Calculated properties

We ran HSE on the Sn–F complex (SnSi–FO) in quartz (SiO₂) [P3₂21, #154] (charge 0, spin 1/2, about C1 symmetry, nucleus: O with 1 Si at 1.61 Å and 1 Sn at 1.96 Å, 1.96 Å from the atom with the most spin) and found that its isotropic part of the ¹⁷O hyperfine tensor is -50.3 MHz, its ¹⁷O dipolar hyperfine coupling T (A∥ = a_iso + 2T) is -19.7 MHz, its ¹⁷O nuclear quadrupole coupling e²Qq/h is -4.51 MHz, its asymmetry parameter of the electric-field-gradient (EFG) tensor is 0.89, its Voronoi spin population of the atom is 0.113 electrons and its s-orbital spin population in the atom's PAW sphere is 0.006 electrons.